Simulation summary

[GGA-PBE] Si3AsP2, sheet: alloy formation energy referenced to the corresponding SiP and SiAs sheets = 4.874 meV/atom
[GGA-PBEsol] Si3As2P, nanosheet: alloy formation energy referenced to the corresponding SiP and SiAs sheets = 5.419 meV/atom
[PET-OMAD-S (machine-learned potential)] Si6As5P, nanosheet: alloy formation energy referenced to the corresponding SiP and SiAs sheets = 2.714 meV/atom